Computed values

Task: estimate the r2SCAN+U result for CsCrV2O7 [P2/c].
Answer: theoretical hydrostatic deformation potential of the lowest direct gap (dE/d ln V) 0.95 eV, d ln M/d ln V 0.08 and K 57.6 GPa

Q: What does r2SCAN+rVV10 give for Cs2CaIBr3 [Immm, No. 71]?
A: The average volume per atom is 44 Å3/atom.

Task: estimate the DFT-r2SCAN result for SrCaRh2Zn [Imm2, No. 44].
Answer: absorptive part of the interband relative permittivity at 0.5 eV 45, absorptive part of the interband relative permittivity at 0.75 eV 26, absorptive part of the interband relative permittivity at 1 eV 18, absorptive part of the interband relative permittivity at 1.25 eV 23, absorptive part of the interband relative permittivity at 1.5 eV 16 and absorptive part of the interband relative permittivity at 2 eV 13

Q: What does r2SCAN+U give for MnTiSnO6 [P4_2nm, No. 102]?
A: The Mn 3d electron count per atom (filled states) is 4.7, the centroid of the occupied Mn 3d PDOS (E_VBM = 0) is -4.29 eV, the Ti 3d electron count per atom (filled states) is 1.8, the centroid of the occupied Ti 3d PDOS (E_VBM = 0) is -3.64 eV, the Sn 5s electron count per atom (filled states) is 0.6 and the centroid of the occupied Sn 5s PDOS (E_VBM = 0) is -6.91 eV.

Task: estimate the r2SCAN with spin–orbit coupling result for magnetoplumbite-type strontium hexaluminate.
Answer: r2SCAN gap with SOC 5.56 eV
Measurements on it find a band gap of 7.6 eV (magnetoplumbite, approximate).

Q: What does r2SCAN+U give for Sr2NiRuO6 [P4/mnc, No. 128]?
A: The closest Ru–O contact distance is 1.91 Å, the closest Ni–O contact distance is 2.02 Å and the closest Sr–O contact distance is 2.63 Å.

Task: estimate the DFT-r2SCAN result for CrPd6Sb [P4/mmm, No. 123].
Answer: N(E_F) 0.68 per eV per atom

Q: What does DFT-r2SCAN give for NaAc2PtO6 [P2_1/c, No. 14]?
A: The μ_Pt is 0.32 Bohr magnetons.